compound, symmetry, system, functional, remark, result
"one Ru atom on free-standing monolayer 1T-HfS2 with two S vacancies, one in each face and as close as they can be", -, -, RPBE on r2SCAN+rVV10 geometries, the same calculation in r2SCAN+rVV10 missed its lab check, "binding energy at the most stable site, relative to the free atom (positive = bound) 5.72 eV; transition-state energy for penetration relative to the free atom -4.23 eV; energy of the most strongly bound site measured from the adatom state on the pristine sheet -1.75 eV; energy change from an adatom on the pristine sheet to the transition state for crossing the sheet -0.27 eV"
"cubic MgO (100) slab model (rock salt, Fm-3m, 8 cation layers, no substrate)", -, "2×2 lateral supercell (A = 35 Å²), top and bottom surfaces each carrying 2 HCl", one-shot HSE06 on r2SCAN+rVV10 orbitals and geometries, not checked against measurements; sensitive to the arrangement of H, IP − IP_bare (each from the bulk valence band edge and averaged over both faces) 3.46 eV
monoclinic HfO2(001) between TaN(001) electrodes, -, O atom (bonded to 2 Hf at 2.05 to 2.12 Å and 2 Ta at 2.27 to 2.49 Å; 1.8 Å into the monoclinic HfO2(001) from the electrode's outer plane) in a stack, r2SCAN ΔSCF, "atoms' shifts narrowly missed their lab check; one small model of the interface; the stack has a lower, rebuilt form; the shift's zero is unsure by a few tenths of an eV", O 1s peak shift towards higher binding energy from the average position in monoclinic HfO2(001) at 3 to 5.5 Å from the metal surface -0.24 eV
nickel monoaluminide (NiAl), No. 221, "N-O pair (both atoms off-center substitutionals on Ni sites), CsCl-type, supercell with 108 lattice sites", PBEsol on rescaled r2SCAN geometries, "not checked against measurements; may include binding to the vacancies beside the guests; the two sharing one site, which wasn't tried, may be lower; the interaction reaches far, so further shells and periodic images may matter; only an order of magnitude, with no vibrational entropy", "log₁₀ Keq for the pairing reaction X + Y ⇌ XY at 100 °C (dilute limit, concentrations normalized per host atom) 16.4; log₁₀ Keq for the pairing reaction X + Y ⇌ XY at 400 °C (dilute limit, concentrations normalized per host atom) 8.9"
adsorbed AlBr2 on Mo(110), -, -, r2SCAN+rVV10//rev-vdW-DF2, "the same calculation in rev-vdW-DF2 missed its lab check; some starts fell apart, so it may be short-lived", "formation energy (reference species: Al(s), HBr(g), H2(g)) -4.15 eV"
dissociative ionization of gaseous SeOBr2 into SeOBr + Br⁺ + 2 e⁻ by electron impact, -, -, B2GP-PLYP-D3(BJ)//ωB97X-D3(BJ), not checked against measurements, 0 K thermochemical threshold energy 13.37 eV
zinc-blende Si0.5Ge0.5, No. 216, "Rh_Si defect, ordered compound, not a random alloy, M_tot(q = 0) = 1 μB, M_tot(q = -1) = 0 μB", hybrid DFT (HSE06), the same atoms are lower as another defect; such values missed their lab check, "reorganization energy in charge state 0, from the optimized geometry of charge state -1 0.20 eV; mean number of phonons emitted (Huang–Rhys factor) on relaxing in charge state 0 from the charge -1 geometry 15; effective harmonic phonon energy of the q = 0 potential energy curve in the 0/-1 configuration coordinate diagram 13 meV; reorganization energy in charge state -1, from the optimized geometry of charge state 0 0.19 eV; mean number of phonons emitted (Huang–Rhys factor) on relaxing in charge state -1 from the charge 0 geometry 15; effective harmonic phonon energy of the q = -1 potential energy curve in the 0/-1 configuration coordinate diagram 13 meV"
"isolated slab of 5 cation layers cleaved from bulk α-Ga2O3 (corundum, R-3c) along the (11-20) plane", -, "bare slab, Miller indices for a 5.0 × 5.0 × 13.4 Å cell", r2SCAN+rVV10, not checked against measurements; the k-mesh can miss a band edge, average ionization potential of the two surfaces 7.44 eV; electron affinity averaged over both surfaces 5.00 eV; calculated band gap (counting any surface states) 2.4 eV
gas-phase reaction SeH(NEtMe) → SeH2 + MeN=CHMe, -, -, r2SCAN-D4//PBE0-D3(BJ), not checked against measurements, ΔH_rxn at 298 K 0.0 kJ mol⁻¹
AlN(10-10) (clean surface), -, "reacted SiH2Cl2 (split into ClH2Si (on Al and N) and Cl (on Al)), surface coverage 1.08 nm⁻²", r2SCAN on r2SCAN+rVV10 geometries, other products may be lower, E_vac(with adsorbate) − E_vac(without adsorbate) 0.21 eV
"wurtzite AlN alloyed with Ca and Si at 8.33% and 8.33% of the cation sites, respectively", -, "(0001)-oriented film at -2% biaxial strain, single Al40Ca4Si4N48 special quasirandom structure", DFT (r2SCAN), not checked against measurements, longitudinal wave velocity along the c axis at constant electric displacement 10.87 km s⁻¹
bixbyite indium(III) oxide, No. 206, "N_O defect, charge 0, spin 1/2, about C1 symmetry, nucleus: In with 5 O at 2.14 to 2.27 Å and 1 N at 2.18 Å, 2.18 Å from the atom with the most spin", hybrid DFT (HSE06), the isotropic part lacks core polarization, isotropic hyperfine coupling constant a_iso for ¹¹⁵In -161 MHz; ¹¹⁵In anisotropic HF coupling A_aniso (A∥ = A_iso + 2A_aniso) -3.47 MHz
carbon (C), No. 227, "Cl_C defect, charge state -1, 2 unpaired electrons, free-carrier scattering neglected, defect concentration 1 × 10²⁰ cm⁻³", r2SCAN + T-matrix and Boltzmann transport, this method missed its lab check on dopants that give free carriers; leaves out scattering by the defect's spin or reorientation, LTC at room temperature with the defect modelled solely by its mass difference ΔM 876 W m-1 K-1; LTC at room temperature with the defect modelled solely by changes in interatomic force constants 691 W m-1 K-1
amorphous Ru50Ta50 with one Ta atom replaced by Ir, -, averaged over sites, PBEsol on r2SCAN geometries, not checked against measurements; a learned potential made the glass; only 2 sites gave a value; sites were chosen for an easy hop of the host's atom, vacancy-mediated migration barrier into an adjacent Ta vacancy 1.63 eV
the reaction SiI2N(CH3)2* → N(CH3)2* + SiI2* on Si-terminated NbSi2(10-12), -, -, harmonic transition-state theory on optB88-vdW//rev-vdW-DF2, the same calculation in rev-vdW-DF2 missed its lab check on barriers, "log10(k1/s⁻¹), forward step, T = 200 °C 7.8; log10(k1/s⁻¹), forward step, T = 300 °C 8.8; log10(k1/s⁻¹), forward step, T = 400 °C 9.4"
unpassivated germanium (100) in the p(2×2) tilted-dimer structure, -, "O atom (in ClMoO2; bonded to Mo) of the adsorbed product of the step MoO2Cl2 → MoO2Cl* + Cl*, surface coverage 0.78 nm⁻²", r2SCAN on r2SCAN+rVV10 geometries, the product may have lower forms, ground-state partial charge on O from Bader analysis -0.81 e
"aqueous reaction Si(NH2)3-NH2 + H3PO4 + H3O⁺ (Si–N cleavage, silicon nitride cluster model)", -, "3 extra explicit H2O, [preassociated etchant] = 1 M, associative mechanism", ωB97M-V/SMD//B3LYP-D4, "this method missed its lab check; the change with temperature is unreliable; probably overstates the barrier, as another protonated group would leave first; ωB97M-V's Si-N barriers are far below those from measured etch rates", "Δ‡G at 80 °C (greatest increase from the reactants or any preceding local minimum, counting those off the path) 82.3 kJ mol⁻¹; base-10 logarithm of the per-bond Eyring rate in s⁻¹ at 80 °C and a pre-associated etchant concentration of 1 mol L⁻¹ 0.7; Δ‡G at 160 °C (greatest increase from the reactants or any preceding local minimum, counting those off the path) 82.4 kJ mol⁻¹; base-10 logarithm of the per-bond Eyring rate in s⁻¹ at 160 °C and a pre-associated etchant concentration of 1 mol L⁻¹ 3.0"
"CF4 adsorbed on fluorinated α-Al2O3(0001), with 15.3 bridging F per nm²", -, "coverage 0.73 per nm², intact", RPBE-D3//r2SCAN+rVV10, not checked against measurements, adsorption energy (negative if bound) -0.11 eV
CoCp(CO)2 adsorbed on Co/Si-terminated CoSi(100), -, -, detailed balance with unit sticking on RPBE//rev-vdW-DF2, the same calculation in rev-vdW-DF2 missed its lab check on binding energies, log10 of the rate constant for desorption in s⁻¹ at 200 °C 10.5; log10 of the rate constant for desorption in s⁻¹ at 300 °C 11.8; log10 of the rate constant for desorption in s⁻¹ at 400 °C 12.7
α-cristobalite SiO2(101) with 4.9 single silanols per nm², -, "surface O atom (bonded to H and Si, and to Zr of the adsorbate; level with the adsorbate-free surface's top heavy atom) beside intact adsorbed ZrI4, coverage 0.61 per nm²", r2SCAN ΔSCF on r2SCAN+rVV10 geometries, "its lab check passed, but had no case like this", "O 1s core-level binding energy (CLBE, from the surface's pre-adsorption vacuum level, aligned to one measured peak) 539.00 eV; O 1s core-level shift with respect to the substrate line 1.02 eV; initial-state O 1s chemical shift referenced to the substrate signal 1.23 eV; O 1s core-level shift from the substrate line (final-state part only) -0.21 eV"
ordered Sc0.125Al0.875N, No. 8, "Si_Al defect, ordered compound, not a random alloy, Wyckoff site 4b, 4 × N at d_avg = 1.89 Å", hybrid DFT (HSE06), a lower state may be missing; a charge may not be stable; the host's gap may be too narrow; this method missed its lab check, (+/0) charge transition level above the VBM 5.16 eV; (+/0) charge transition level below the CBM 0.22 eV; (0/−) charge transition level above the VBM 5.24 eV; (0/−) charge transition level below the CBM 0.14 eV
Br_ad on the Al/Sc-terminated (111) facet of Al3Sc, -, -, optB88-vdW//rev-vdW-DF2, the same calculation in rev-vdW-DF2 missed its lab check, adsorption energy E_ads (negative = bound) -3.55 eV; ΔE_form (ref. HBr(g) and H2(g)) -1.93 eV
"Si(100)-(2×1), with one H on each dimer atom, carrying the product of Si-H* + MoCl5 → Si-MoCl4* + HCl", -, "reaction MoCl4* + H2 → MoHCl3* + HCl, 1.18 nm² periodic slab model", r2SCAN+rVV10, -, "dTS(H–Cl) of the bond formed in the reaction 1.46 Å; dTS(Mo–H) of the bond formed in the reaction 1.74 Å; H-H separation in the transition state, bond broken in the reaction 1.10 Å; dTS(Mo–Cl) of the bond cleaved in the reaction 2.85 Å; lower bound on the imaginary frequency along the reaction coordinate at the transition state 96 cm^-1; zero-point vibrational energy (ZPVE) correction to the transition-state energy vs separated reactants 0.09 eV"
amorphous indium-zinc oxide (1:1 In:Zn), -, "O atom (neighbours Zn at 1.93 Å (which has 4 O), Zn at 1.94 Å (4 O), Zn at 1.97 Å (4 O), Zn at 1.98 Å (5 O); 2.41 Å from the defect) at interstitial H (charge 0; as H on metal; nearest metals Zn at 1.8 Å, Zn at 1.8 Å, In at 3.6 Å, In at 3.6 Å and Zn at 3.6 Å)", DFT (r2SCAN), a learned potential made the glass; this form is never the stable one in HSE06, s-like net spin within the atom's PAW radius 0.006 electrons; l = 1 projected spin population in the atom's PAW augmentation sphere 0.131 electrons
tetragonal perovskite BTO, -, "As_O defect, Wyckoff 1b site, 2-fold coordinated by Ti, mean neighbour distance 2.05 Å", DD-RSH-CAM, the perfect host is probably unstable at 0 K, "closest arsenic–oxygen distance, charge state +5 1.72 Å; As off-site displacement, q = +5 0.69 Å; closest arsenic–oxygen distance, charge state +3 1.79 Å; As off-site displacement, q = +3 1.02 Å; closest arsenic–oxygen distance, charge state +1 1.89 Å; As off-site displacement, q = +1 0.13 Å"
Ir(111) with adsorbed cyclo-CH2CH2CH2CHCH, -, -, detailed balance with unit sticking on rev-vdW-DF2, this method missed its lab check on binding energies, log10 of the rate constant for desorption in s⁻¹ at 200 °C 2.0; log10 of the rate constant for desorption in s⁻¹ at 300 °C 4.8; log10 of the rate constant for desorption in s⁻¹ at 400 °C 6.7
clean Cu(111), -, "reaction HfI4 → HfI4* (between the inhibitors) at a full inhibitor layer of acetylacetone (enol) (bound by Hacac → C5H7O2* + ½ H2; 2.7 per nm²), 1.48 nm² supercell, gas pressure 10 Pa", transition-state theory on r2SCAN+rVV10, "not checked against measurements; from a constrained structure, not a true saddle; the inhibitors move aside, over an unknown barrier; the top may be a constrained point on the way into the layer; with estimated vibrations", "log₁₀ of the net reaction rate per surface site (s⁻¹) at 150 °C, side reactions ignored 0.5; log₁₀ of the net reaction rate per surface site (s⁻¹) at 250 °C, side reactions ignored 0.0; log₁₀ of the net reaction rate per surface site (s⁻¹) at 350 °C, side reactions ignored -0.3"
amorphous In-Ga-Zn oxide (In:Ga:Zn = 2:1:2), -, "O atom (bonded to 1 In, 1 Ga and 2 Zn at 1.84 to 2.27 Å), defect-free, quenched sample 1", DFT (r2SCAN), such values missed their lab check; a learned potential made the glass, C_Q(¹⁷O) -3.96 MHz; quadrupolar asymmetry parameter ηQ 0.62
beta-silicon nitride, No. 176, "H_i–H_i pair, charge 0, C3h symmetry, atom: the other of the defect's two H, with 1 H as neighbours", DFT (r2SCAN), -, Einstein wavenumber ν̃_E in the stiffest direction with the remaining atoms held fixed 3160 cm^-1; second-highest vibrational wavenumber from the single-atom partial Hessian (all other atoms frozen) 578 cm^-1; Einstein wavenumber along the softest principal axis (all other atoms fixed) 573 cm^-1
Br⁻ + SiF2I⁺ ion-pair channel of gas-phase SiF2BrI under electron impact, -, -, B2GP-PLYP-D3(BJ)//ωB97X-D3(BJ), not checked against measurements, 0 K thermochemical threshold energy 8.81 eV
aqueous cleavage of the Si-N bond of Si(OH)3-NHSiH3 (a cluster model of silicon nitride) by acetic acid, -, "3 additional explicit water molecules, 1 M etchant, associative mechanism", PBE0-D3(BJ)/SMD//B3LYP-D4, this method missed its lab check; the change with temperature is unreliable; ωB97M-V's Si-N barriers are far below those from measured etch rates, log10 of the Eyring rate constant per bond (s⁻¹) at 80 °C and 1 M etchant 4.4
baddeleyite-type hafnia, -, "Ca_Hf defect, total magnetic moment 0 μB for q = 0 and 1 μB for q = -1, metastable configuration at q = -1", DFT (r2SCAN), one charge is never the lowest (negative U); this method missed its lab check, (0/−) charge transition level above the VBM 0.52 eV; (0/−) charge transition level below the CBM 4.07 eV